Formula; Symmetry; Method; Bulk elastic modulus [GPa]
TeSe; P3121; r2SCAN+rVV10; 22